First-principles data

cubic Sc₆Zr₂N₇ in Fm3̄m, element: Zr
functional: r2SCAN, harmonic
RMS displacement of Zr along one axis at 298 K (r2SCAN): 0.052 angstrom